Calculated properties

Formula; Space group; Case; Method; Remark; Substitutional energy [eV]
Fr₂AgBiI₆; Fm3̄m, cubic; tin-for-bismuth substitution, 1 in every 4 substituted; PBEsol; doubtful; -0.1
SnTe₂; C2/m, monoclinic; bismuth-for-tellurium substitution, 1 in every 16 substituted; rVV10; doubtful; 0.2